Simulation summary

Calculations on BeK4Sb2 [R-3m] with r2SCAN+rVV10 yield a lattice thermal conductivity along the least conductive direction at 300 K (BTE, r2SCAN) of 1.11 W m⁻¹ K⁻¹, an average frequency-normalised phonon linewidth at 300 K (Boltzmann transport, r2SCAN) of 3.5 %, a ratio of maximum to minimum directional lattice thermal conductivity at 300 K from the Boltzmann transport equation with the r2SCAN functional of 1.02, a Λ50 at 300 K (phonon BTE, r2SCAN) of 17.2 nm, a directionally averaged lattice thermal conductivity κl at 300 K for a monoisotopic composition (Peierls–Boltzmann equation, r2SCAN) of 1.12 W m⁻¹ K⁻¹ and a largest principal value of the r2SCAN BTE lattice thermal conductivity tensor at 300 K of 1.13 W m⁻¹ K⁻¹.